## the reaction CH3OH* → CH2OH* + H* on Rh(211) precovered with 5.6 Cl per nm², 1.07 nm² cell
RPBE//rev-vdW-DF2 results
remark: the barrier may be too high, as the path starts above the reactants' lowest state; any barrier to entering the layer is left out
energy of the transition state relative to the gas-phase reactant: 0.95 eV

## Ge(111) covered by 1 ML H (one per top Ge atom), etch step (*Ge)GeCl3 + Cl(g) → *Ge• + GeCl4(g) (Cl• breaking the last Ge-Ge back bond), periodic surface cell, 1.25 nm² in area
HSE06-D3(BJ)//r²SCAN+rVV10 results
remark: this method missed its lab check on barriers; a barrierless path may exist; any barrier to the etchant's arrival is left out; its electronic state is in doubt; semilocal DFT tends to lower or remove radicals' barriers; the saddle covers only a later part of the step; without the halogen atom's spin-orbit coupling
transition-state energy (relative to the separated reactants): -0.88 eV

## reaction NiCp(NO)(g) + 2 AlI3(g) + 4 H2(g) → NiAl(s) + AlCp(g) + 1/2 N2(g) + H2O(g) + 6 HI(g)
CCSD(T) with measured sublimation enthalpies and rev-vdW-DF2's formation energy of the solid results
reaction enthalpy at 298 K: 2.45 eV

## Ga2O3 with an amorphous structure, O atom (bonded to 3 Ga at 1.84 to 2.10 Å) (the lower in coupling of 2 such), melt-quench model no. 7, without defects
r²SCAN with semicore states results
remark: such values missed their lab check; a learned potential made the glass
quadrupole coupling C_Q of ¹⁷O: 4.40 MHz

## Ru (P63/mmc, no. 194), Mo-C pair (Mo on Ru's site and interstitial C), 96 atoms in the defect-free supercell
PBEsol on rescaled r²SCAN geometries results
remark: not checked against measurements
binding energy (of the most stable configuration found, positive if they attract): 0.203 eV

## hydroxylated α-Al2O3(0001), with 15.3 bridging OH per nm², band of the O-H stretch of hydrogen-bonded OH bonded to two Al and Hf (2 modes per cell) at the reacting site after the step O-H* + HfBr4 → O-HfBr3* + HBr, 1.4 nm² cell
r²SCAN+rVV10 results
remark: not checked against measurements; the product may have lower forms
infrared intensity (per cell, field normal to the surface): 11 km/mol

## prereaction complex for the ligand exchange RuCl2(CO)3(g) + SiH3N(CH3)2(g) → Ru(N(CH3)2)Cl(CO)3(g) + SiH3Cl(g), multiplicity: singlet
ωB97M-V//ωB97X-D3(BJ) results
remark: not checked against measurements
enthalpy at 298 K relative to the separated reactants: -143.5 kJ/mol

## VSi2 (P6222), O migration by the interstitial mechanism
PBEsol on rescaled r²SCAN geometries results
remark: not checked against measurements; a lower path may have been missed; by separate channels that join only at a higher energy
migration barrier for diffusion within the (001) plane (without zero-point energy): 0.30 eV
migration barrier for diffusion within the (001) plane (with zero-point energy from r2SCAN): 0.27 eV

## tetragonal P42/nmc Hf0.5Zr0.5O2 with Si and Ce substituting 6.25% and 6.25% of the cations, respectively, fully relaxed Hf14Zr14Si2Ce2O64 supercell, one special quasi-random structure
DFT-PBEsol results
remark: the same calculation in r2SCAN+rVV10 missed its lab check; the tetragonal cell is distorted, and is tetragonal only on average; the cell is held, and may deform if free; linear only in small fields; functionals disagree widely
mean static permittivity (at fixed strain): 35.6
lowest principal static permittivity (at fixed strain): 20.4
middle principal static permittivity (at fixed strain): 41.0
highest principal static permittivity (at fixed strain): 45.5

## a single H adatom on monolayer 1T-PtS2
HSE06//r²SCAN+rVV10 results
remark: the same calculation in r2SCAN+rVV10 missed its lab check on barriers
hopping diffusion barrier in the easiest direction: 0.931 eV

## aqueous cleavage of the Si-O bond of Si(OSiH3)2(O⁻)-OSiH3 (a cluster model of SiO2 in an alkali) by F⁻, 3 additional explicit water molecules, 1 M etchant, associative mechanism
B3LYP-D4/C-PCM results
remark: this method missed its lab check; a structure keeps a stray imaginary mode; continuum solvation is poor at so high a charge
Gibbs energy rise at 25 °C (between the two points that set ωB97M-V's barrier): 91.5 kJ/mol

## cluster of 4 Zn atoms on adsorbate-free Si(100) in the p(2×2) buckled-dimer reconstruction, most favorable stacked or standing-up configuration
r²SCAN+rVV10 results
shortest Zn-Zn distance within the cluster: 2.39 Å
shortest distance to a surface Si atom: 2.42 Å
net Bader charge on the cluster: 0.60 e
net Hirshfeld spin moment on the cluster: 0.0 μB
adhesion energy against the free cluster frozen in this shape (positive if bound): 5.76 eV

## GaAs (F-43m, no. 216), Bi on As's site at the perfect screw dislocation, Burgers vector 1/2⟨110⟩, line along ⟨110⟩, core structure: glide set, reconstructed with a double period, one defect per 16.0 Å of line
DFT-r2SCAN results
remark: this method missed its lab check in Si
binding energy to the dislocation (positive if they attract, Fermi level 0.14 eV above the valence band): 0.52 eV
binding energy to the dislocation (positive if they attract, Fermi level 0.79 eV above the valence band): 0.52 eV

## SiH2(OH)-BH3⁻ Si-B bond cleaved by NH2O⁻ in water (cluster model of boron-doped silicon), adduct-free direct pathway, 1 M etchant, 3 added explicit waters
r²SCAN-D4/SMD//B3LYP-D4 results
remark: this method missed its lab check; the change with temperature is unreliable; continuum solvation is poor at so high a charge
log10 of the Eyring rate per bond in s⁻¹ (80 °C, 1 mol/L of etchant): -3.5

## β-Si3N4(0001) with NH2 and NH coverages of 6.0 and 6.0 nm⁻², band of the twist of NH2 bonded to Hf and Si (mixed with the wag of NH2 bonded to Hf and Si; 2 modes per cell) at the reacting site before the step N-H* + N-HfCl3* → (N)2HfCl2* + HCl (earlier: HfCl4 binds at N-H and loses Cl as HCl), computational cell 1.5 nm² in area
rev-vdW-DF2 results
remark: not checked against measurements
infrared intensity (per cell, field normal to the surface): 12 km/mol

## Ge–Si bond cleavage in GeH2(SiH3)-SiH3 (a cluster model of SiGe) by OH⁻ in aqueous solution, 1 further explicit water, etchant at 1 mol/L, direct path with no adduct
ωB97M-V/SMD//B3LYP-D4 results
remark: this method missed its lab check; with so few waters the separated reactants lie too high, so the etchant seems too reactive
electronic energy of the reactant complex relative to the separated reactants: -15.4 kJ/mol
electronic energy of the first transition state relative to the separated reactants (Ge-O forms and Ge-Si breaks): 42.8 kJ/mol
electronic energy of the intermediate relative to the separated reactants (with the bond broken and a new group on the center): 34.9 kJ/mol
electronic energy of the second transition state relative to the separated reactants (H transfer): 66.4 kJ/mol
electronic energy of the product complex relative to the separated reactants: -14.4 kJ/mol

## ZrSiO4 (I41/amd, no. 141), La_Zr, charge +1, spin 1, about C1 symmetry, nucleus: Zr with 8 O at 2.05 to 2.31 Å, 2.11 Å from the atom with the most spin
DD-PBE0 on HSE06 geometries results
remark: the defect's images may have set the spin's place; the isotropic part lacks core polarization
axial ⁹¹Zr hyperfine coupling b (A∥ = a + 2b): 0.23 MHz

## F on O's site in amorphous Ga-Zn oxide (Ga:Zn = 1:2), at an O site originally bonded to Ga at 1.89 Å, Ga at 1.95 Å, Zn at 2.09 Å, Zn at 2.15 Å, Fermi level at the conduction band minimum, against ½F2 and ½O2
DD-PBE0 results
remark: a learned potential made the glass; not checked against measurements; one site in one model; may include the glass's own relaxation
formation energy (charge +1): 0.18 eV
formation energy (charge -1): -0.51 eV

## Ni2Si (Pnma), Co2Si-type structure, axes b < a < c, in tension along [100], other stresses relaxed
RPBE results
remark: the same calculation in r2SCAN missed its lab check
ideal tensile strength (first peak of the true stress): 3.15 GPa

## 4H-SiC(000-1) surface with every top-layer C capped by one H, after 9.2 H per nm² are exchanged for F, periodic surface cell, 0.98 nm² in area
r²SCAN+rVV10 results
remark: a rebuilt layer, which a real surface needn't reach; on the hexagonally stacked one of this polytype's two terraces; this coverage is unstable against its neighbours, or a lower structure was missed
number of broken back bonds in the cell: 12

## CdMg3Te4 (P-43m, no. 215), Re_Mg, chemically ordered alloy
DD-RSH-CAM results
remark: spin-orbit coupling matters here, and is left out; less sure for a partly filled d or f shell
transition level above valence band (+2/+1): 0.44 eV
transition level below conduction band (+2/+1): 2.92 eV
transition level above valence band (+1/0): 1.08 eV
transition level below conduction band (+1/0): 2.28 eV

## removal of one hydrogen atom from an isolated SeH(NiPr2) molecule to leave Se(NiPr2)
ωB97M-V//ωB97X-D3(BJ) results
remark: not checked against measurements
bond dissociation energy at 0 K: 2.59 eV

## amorphous mixed oxide of indium, gallium and zinc in the atomic proportions 3:2:1, In atom (bonded to 6 O; 2.77 Å from the defect) at interstitial H (charge +1; as a hydroxyl; nearest metals Ga at 2.5 Å, In at 2.6 Å, In at 2.7 Å, In at 2.8 Å and In at 2.8 Å)
DFT-r2SCAN results
remark: not checked against measurements; a learned potential made the glass; without the cell's charged background, about 0.2 eV higher per unit of positive charge; with the core hole its sign may differ
initial-state In 1s binding-energy shift (relative to its element's mean in the defect-free film): -0.50 eV
initial-state In 1s binding-energy shift (relative to the same atom without the defect): 0.12 eV

## CHCHCCHCCH* → CHCCHCCH* + CH* on Ir(100)
harmonic transition-state theory on optB88-vdW//rev-vdW-DF2 results
remark: the same calculation in rev-vdW-DF2 missed its lab check on barriers
log10 of the forward rate constant in s⁻¹ (200 °C): 1.5
log10 of the forward rate constant in s⁻¹ (300 °C): 3.6
log10 of the forward rate constant in s⁻¹ (400 °C): 5.0
log10 of the backward rate constant in s⁻¹ (300 °C, per site at unit coverages): 2.4